At the r2SCAN+rVV10 level, a shorted capacitor of polar (Pca21) Hf0.5Zr0.5O2 (001) on Ti-ended TiN(111) and under Mo(110) (8 cation planes thick, ordered alloy, rock-salt TiN and bcc Mo strained to fit the film, abrupt single-domain model, polarization counted from cubic fluorite, polarized toward the top interface, planes counted from the interface that the polarization points away from) (remark: not checked against measurements) shows a g(EF) for cation layer 1 of 0.19 per eV per cation, a g(EF) for cation layer 2 of 0.0086 per eV per cation, a g(EF) for cation layer 3 of 0.00094 per eV per cation, a g(EF) for cation layer 4 of 7.7e-05 per eV per cation, a g(EF) for cation layer 5 of 5.1e-05 per eV per cation and a g(EF) for cation layer 6 of 0.00070 per eV per cation.

According to r2SCAN+rVV10, a short-circuited CoAl/PbZr0.5Ti0.5O3/CoAl (001) heterostructure with Co-terminated CoAl and with PbZr0.5Ti0.5O3 in the tetragonal P4mm phase (17 cation planes thick, ending in (Zr,Ti)O2, ordered alloy, CsCl-type CoAl strained to fit the film, abrupt single-domain model, planes counted from the interface that the polarization points away from) (remark: not checked against measurements) has a g(EF) for cation layer 1 of 0.061 per eV per cation, a g(EF) for cation layer 2 of 0.0087 per eV per cation, a g(EF) for cation layer 3 of 0.0030 per eV per cation, a g(EF) for cation layer 4 of 0.00022 per eV per cation, a g(EF) for cation layer 5 of 8.2e-05 per eV per cation and a g(EF) for cation layer 6 of 6.5e-06 per eV per cation.

At the r2SCAN+rVV10 level, a polar orthorhombic Hf0.5Zr0.5O2(111) thin film (space group Pca2_1) with iridium (111) top and bottom electrodes shorted together (6 cation planes thick, ordered alloy, fcc Ir strained to fit the film, abrupt single-domain model, polarization counted from cubic fluorite, polarized from bottom to top, with one O vacancy in the outermost layer at the bottom interface, one per 45 Å², neutral cell, planes counted from the interface that the polarization points away from) (remark: not checked against measurements) shows a g(EF) for cation layer 1 of 0.072 per eV per cation, a g(EF) for cation layer 2 of 0.0043 per eV per cation, a g(EF) for cation layer 3 of 0.00023 per eV per cation, a g(EF) for cation layer 4 of 0.00022 per eV per cation, a g(EF) for cation layer 5 of 0.0041 per eV per cation and a g(EF) for cation layer 6 of 0.068 per eV per cation.

At the r2SCAN+rVV10 level, a wurtzite Al0.67Sc0.33N(0001) film sandwiched between two Mo(110) electrodes under short-circuit boundary conditions (8 cation planes thick, ordered alloy with zigzag chains of the rarer cation, bcc Mo strained to fit the film, abrupt single-domain model, with Sc in place of all the outermost cations at its top interface, polarized toward the top interface, planes counted from the interface that the polarization points away from) (remark: not checked against measurements) shows a g(EF) for cation layer 1 of 0.038 per eV per cation, a g(EF) for cation layer 2 of 0.0037 per eV per cation, a g(EF) for cation layer 3 of 0.00046 per eV per cation, a g(EF) for cation layer 4 of 6e-05 per eV per cation, a g(EF) for cation layer 5 of 0.00012 per eV per cation and a g(EF) for cation layer 6 of 0.00065 per eV per cation.

At the r2SCAN+rVV10 level, a shorted capacitor of polar (Pca21) HfO2 (001) between Mo(110) electrodes (8 cation planes thick, bcc Mo strained to fit the film, abrupt single-domain model, polarization counted from cubic fluorite, with 1/2 N added for each outermost cation at its top interface, polarized toward the top interface, planes counted from the interface that the polarization points away from) (remark: not checked against measurements) shows a g(EF) for cation layer 1 of 0.11 per eV per cation, a g(EF) for cation layer 2 of 0.0059 per eV per cation, a g(EF) for cation layer 3 of 0.00033 per eV per cation, a g(EF) for cation layer 4 of 2.4e-05 per eV per cation, a g(EF) for cation layer 5 of 4.2e-05 per eV per cation and a g(EF) for cation layer 6 of 0.00054 per eV per cation.